At the r2SCAN+U level, NiRaO$_3$ [R$\bar{3}$m] shows a shear modulus of elasticity of 63 GPa and a Young's modulus of 156 GPa.
According to r2SCAN+rVV10, In$_2$Cs$_2$O$_3$ [Pnc2] has a pressure coefficient of the mean refractive index of -3.59 10⁻³ per GPa, a maximum stress-optic constant C of 26.8 per TPa, a max. AOFM for longitudinal acoustic waves of 29.33 10⁻¹⁵ s³/kg and a maximum n⁷p²/(ρv) for Brillouin scattering of 81.2 10⁻⁹ m² s/kg.
At the r2SCAN+rVV10 level, thallium monosulfide [P6$_3$/mmc] shows a net spin moment of 0.00 μ_B/atom.
According to TASK, Nb$_3$PaO$_{10}$ [P6mm] has a calculated difference between the minimum direct gap and the fundamental gap with the TASK functional of 0.02 eV.
At the DFT-r2SCAN level, Th$_2$CN [R$\bar{3}$m] shows a heat of formation of -1.10 eV per atom.
At the DFT-PBEsol level, Hf$_2$Mg$_3$N$_4$ [R$\bar{3}$m] (wavelength: 633, thickness: 10) shows a b* color value (+ yellow, − blue) of -16, a chroma C* of 17, a solar absorptivity of a planar surface of 65 %, a visible light transmittance of a film 10 nm thick of 75 %, a width of the photon-energy range with indefinite permittivity of 0.00 eV and a polarised reflectance contrast ΔR at 633 nm of 14 points.
At the DD-r2SCANH with spin-orbit coupling level, Ag$_2$IBr [I$\bar{4}$2d] shows a calculated bandgap energy of 3.02 eV.
At the r2SCAN+U level, double perovskite MnNiTl$_2$O$_6$ shows an electron effective mass for density of states calculations of 0.20 m0, a hole DOS mass of 1.33 m0, a closest approach in energy of the next band to the lowest conduction band in the vicinity of the CBM of 0.85 eV, an effective electron mass m$_n$* in the direction of lowest mass of 0.30 m0, a m*$_e$ along the heaviest axis of 0.31 m0 and an absolute CBM offset between spin channels of 0.05 eV.